chalcopyrite SnBeAs2 by full matrix elements in PBEsol, on HSE06's bands => electron mobility from full matrix elements 340 cm²/(V s)
IrMg4Ca (Pmma), wavelength: 633, thickness: 10 by PBEsol => mean absorption of a small sphere in water from 400 to 700 nm 24.8 μm² per μm³, mean absorption of a small sphere in water from 700 to 1350 nm 4.7 μm² per μm³, mean ε2 of the transitions between bands from 800 to 2500 nm 43.7